Calculated properties

[DFT-r2SCAN] Al1 Hf5 Sn2 (C2/c, no. 15), neutral Hf vacancy (6-fold site), 32-atom supercell, referenced to the pure elements: energy of formation = 2.09 eV
[PET-OMat-S (machine-learned potential)] H6 Ni1 Sr1 (R-3m, no. 166), neutral H self-interstitial, 32-atom supercell, referenced to the pure elements: energy of formation = 0.84 eV
[rVV10] Nb2 Se8 Ta1 W1 (Imm2, no. 44), neutral Se vacancy (site 2 of 4), 24-atom supercell, referenced to the pure elements (remark: doubtful: the cell's symmetry or starting geometry may have kept it from a lower structure): energy of formation = 2.18 eV
[DFT-r2SCAN] Nb5Ga2Sb (I4/mcm), neutral Nb-on-Sb antisite, 32-atom cell, from the pure elements: energy of formation = 2.75 eV
[optB88-vdW] ordered Ge0.9375Si0.0625 (P1, no. 1), neutral Ge vacancy (site 11 of 15), 32-atom cell, Ge-rich growth conditions (remark: doubtful: it includes the strain energy of another functional's geometry): energy of formation = 1.70 eV
[DFT-PBEsol] Ba1 In6 Zn1 (P4/mmm, no. 123), neutral interstitial H atom, 32-atom supercell, referenced to the pure elements: energy of formation = 0.48 eV
[DFT-HSE06] C8 Nb3 Ta1 Ti4 (C2/m, no. 12), neutral Ti vacancy (site 1 of 2), 48-atom supercell, referenced to the pure elements (remark: doubtful: it includes the strain energy of another functional's geometry): energy of formation = 7.02 eV
[DFT-PBEsol] Ge6 S1 Se4 Te1 (P3m1, no. 156), neutral Te vacancy, 48-atom supercell, referenced to the pure elements: energy of formation = 2.04 eV
[DFT-HSE06] Ag2 Si1 Te3 (P21/c, no. 14), neutral Ag vacancy (site 1 of 2), 24-atom supercell, referenced to the pure elements (remark: doubtful: it includes the strain energy of another functional's geometry): energy of formation = 0.75 eV
[DFT-HSE06] Cu1 Ga2 Rh4 Y1 (P4/mmm, no. 123), neutral Y vacancy, 32-atom supercell, referenced to the pure elements (remark: doubtful: it includes the strain energy of another functional's geometry): energy of formation = 4.40 eV
[rVV10] Hf3 Se4 Te2 (P3m1, no. 156), neutral Se vacancy (site 3 of 4), 36-atom supercell, referenced to the pure elements: energy of formation = 3.93 eV
[DFT (LDA)] Ti2Sn3SSe9 (P1), neutral Se vacancy (site 7 of 9), 30-atom cell, from the pure elements (remark: doubtful: it includes the strain energy of another functional's geometry): energy of formation = 0.63 eV
[DFT-HSE06] Bi1 Sc1 Se1 (P4/nmm, no. 129), neutral Bi antisite on the Se site, 24-atom supercell, referenced to the pure elements (remark: doubtful: it includes the strain energy of another functional's geometry): energy of formation = 1.90 eV
[MACE-MPA-0 (machine-learned potential)] Ca1 La3 O12 Ti4 (Pm, no. 6), neutral O vacancy (site 2 of 8), 40-atom supercell, referenced to the pure elements: energy of formation = 6.29 eV
[DFT-PBEsol] V3Rh5 (Amm2), neutral Rh vacancy (site 1 of 3), 32-atom cell, Rh-rich: energy of formation = 2.81 eV
[PET-MAD-S 1.6 (machine-learned potential)] Ir1 Pt1 Rh1 Y3 Zn3 (P3, no. 143), neutral Y vacancy, 27-atom supercell, referenced to the pure elements: energy of formation = 3.83 eV
[TM] Ca2CoCuN2 (Pmmm), neutral Co vacancy, 24-atom cell, from the pure elements (remark: doubtful: it includes the strain energy of another functional's geometry): energy of formation = 1.60 eV
[DFT-PBEsol] Pt5NiGeSi2 (C2), neutral Si-on-Ge antisite, 36-atom cell, from the pure elements: energy of formation = -0.88 eV
[DFT-PBEsol] V3Al (Cmmm), neutral V vacancy (next to 4 Al and 10 V), 36-atom cell, Al-rich: energy of formation = 2.26 eV
[OFR2] Ni2CuIn (I-4m2), neutral In vacancy, 32-atom cell, from the pure elements (remark: doubtful: it includes the strain energy of another functional's geometry): energy of formation = 2.35 eV
[PET-OMat-S (machine-learned potential)] Co1 Mo2 Ni1 (P4/mmm, no. 123), neutral Co vacancy, 32-atom supercell, referenced to the pure elements: energy of formation = 2.06 eV
[DFT-HSE06] BaMg4Ge2Si (P4/mmm), neutral Si vacancy, 32-atom cell, from the pure elements (remark: doubtful: it includes the strain energy of another functional's geometry): energy of formation = 2.03 eV
[r2SCAN+D3(BJ)] ordered SnS1.25Te0.75 (Pm, no. 6), neutral Sn vacancy (site 2 of 4), 24-atom supercell, referenced to the pure elements: energy of formation = 2.26 eV
[DFT-r2SCAN] B1 Ga1 P1 Sb1 (P3m1, no. 156), neutral Ga self-interstitial, 36-atom supercell, referenced to the pure elements: energy of formation = 3.93 eV